Simulation summary

At the rMGGAC level, CaMgAsH (P4/nmm, no. 129) (remark: doubtful) shows an electron effective mass of 0.47 electron masses.

According to LDA, LaAuOS (Cmme) has an electron effective mass of 0.28 electron masses.

According to AK13, BeMg3SeTe3 (P3m1, no. 156) has an electron effective mass of 0.33 electron masses.

According to r2SCAN+rVV10, GeBi2S4 (R-3m, no. 166) has an electron effective mass of 0.24 electron masses.